We ran EAM (force field) on Co11Pd3 (space group P3m1) (-1.2% biaxial strain in the (0001) plane) and found that its cell volume per atom is 11.9 A^3/atom.